Simulation summary

1. tetragonal Co3Fe in P4/mmm: DFT (r2SCAN) fractional change in magnetic moment per fractional change in volume 0.38, incompressibility K 205 GPa
2. monoclinic AmAgRb2Br6 in C2/m: r2SCAN+rVV10 Am spin moment magnitude (with SOC) 5.67 μ_B, total ms (with SOC) 5.85 μB per formula unit